[DFT (r2SCAN)] B1 K3 P2 in C2/c: crystallographic density Dx = 1.81 g/cm³, energy relative to competing phases = -103 meV per atom, cohesive energy = 3.14 eV atom⁻¹; vs experiment: B1 K3 P2 (monoclinic): density 1.802 g/cm³ (single crystal, X-ray density)
[r2SCAN+U, averaged at 300 K] Ac2 Co1 Fe1 O6 in C2/m: ⟨mh*⟩ = 0.86 m0
[DFT (r2SCAN)] Ti2Mo2AlC3 MAX phase: root mean square Fermi velocity = 3.19 10⁵ m/s
[DFT (PBE)] Ba3 Ge3 La2 in P6_3/mcm: total magnetic moment per atom = 0.0 Bohr magnetons per atom